V3PO7 in R3m, no. 160, (11-20)-oriented surface, thickness t = 4.0 Å | SevenNet-l3i5 (machine-learned potential) | surface energy: 1.40 J/m²
AlLa6Sb2 in P-62m, no. 189, (10-10)-oriented surface, thickness t = 14.7 Å | PBEsol | surface energy: 0.91 J/m²
Au2InSb in R-3m, no. 166, (11-20)-oriented surface, thickness t = 10.4 Å | PET-OMAD-S (machine-learned potential) (remark: doubtful: the cell's symmetry or starting geometry may have kept it from a lower structure) | surface energy: 0.57 J/m²
La6AgIn5 in Cmmm, (100) surface, 8.2 Å film | optPBE-vdW (remark: doubtful: it includes the strain energy of another functional's geometry) | surface energy: 0.85 J/m²